Formula, Case, Functional, Remark, Harmonic wavenumber [cm-1]
α-cristobalite SiO2(101) with a single-silanol density of 4.9 nm⁻², "band of the Mo-C stretch of CH2 bonded to C and Mo (one mode per cell) at the reacting site after the step O-MoCl4* + AlEt3 → O-MoEtCl3* + AlEt2Cl (earlier: MoCl5 binds at O-H and loses Cl as HCl), 1.6 nm² surface cell", rev-vdW-DF2, such values missed their lab check in r2SCAN+rVV10; the product may have lower forms, 509